Calculated properties

Compound & System & Functional & Remark & Mean electronic polarisability at zero frequency [Å^3] \\
\hline
gaseous SiCpMe & name: (cyclopentadienyl)(methyl)silicon & ωB97M-V without VV10//ωB97X-D3(BJ) & not checked against measurements & 15.3 \\
gaseous Ta(NtBu)H & name: (tert-butylimido)hydridotantalum & ωB97M-V without VV10//ωB97X-D3(BJ) & not checked against measurements; a ground state's spin is unsure; spin-contaminated; lacks the spin-orbit correction & 19.6 \\